formula & space group & functional & remark & formation energy from the elements [eV per atom] \\
\hline
ordered W$_{0.5}$Mo$_{0.5}$Te$_{2}$ & #9 & r²SCAN+rVV10 & doubtful: it includes the strain energy of another functional's geometry & -0.18 \\
AlAuS$_{2}$ & #160 & DFT (PBE) & - & -0.43 \\
ordered TiTa$_{0.5}$Nb$_{0.5}$Co$_{4}$ & #156 & DFT (PBE) & - & -0.25 \\
MgSnO$_{2}$ & #39 & DFT-LDA & doubtful: it includes the strain energy of another functional's geometry & -1.90 \\